CoNiSn (P-62m) was studied in HSE, where its electronic density of states near the Fermi level (within about 0.2 eV) equals 0.392 states/eV per atom.

Ta6FeBi2 (P-62m) was studied in MACE-MPA-0 (machine-learned potential), where its bulk modulus B_0 equals 176 GPa.